DFT results

Q: What does vdW-DF give for LiRuSe₃ [R3̄]?
A: The N(E) within ~0.2 eV of E_F is 0.817 states/eV per atom.

Task: estimate the WC result for omega-phase titanium (under uniaxial strain of +1% in the [0001] direction) (remark: doubtful: the average over energy may be far from the value at the Fermi level itself, and can even change the other way).
Answer: N(E) within ~0.2 eV of E_F 1.021 states/eV per atom